Calculated properties

- wurtzite zinc oxide, N_O center, net spin 2 μB at charge +3 and 1 μB at charge +2: DFT-r2SCAN (remark: one charge is never the lowest (negative U); one charge would lose its carrier to a band; this method missed its lab check) (3+/2+) thermodynamic transition level above the valence band edge -0.11 eV, (3+/2+) thermodynamic transition level below the conduction band edge 1.36 eV
- fluorinated silicate glass (SiOF) containing 7 at.% F (Si36F8O68 cell), one H2O molecule, at one cell's lowest site, centred 2.64 Å from the nearest atom of the undisturbed glass, closest contact H to O 1.91 Å: PBE0-D3(BJ) on r2SCAN+rVV10 geometries (remark: not checked against measurements; the glass is a bond-switching model) insertion energy (from the gas phase, negative when bound) -0.43 eV
- Ge4Se3S (P-1), C_i center, an ordered alloy: r2SCAN+rVV10 with HSE06 band edges (remark: a lower state may be missing; a charge may not be stable) E_ZPL (electron capture, initial charge -1) 0.92 eV
- Al-terminated θ-CuAl2(110) / 2 atomic planes of rock-salt TiN(001) / Al-terminated θ-CuAl2(110) junction, listed from the bottom up, matched at 5:12:5 surface cells, strained by up to 2.8%, each crystal's close-packed rows turned from the last one's by 16° then 16°: PBEsol + Landauer transport (remark: the same calculation in r2SCAN missed its lab check on sharp joins of pure metals; an idealized interface; may not be converged) RA product 2.71 fΩ m², mean electron reflectance 71.4 %, ballistic Landauer conductance per unit area 0.2634 ×10¹⁵ S/m²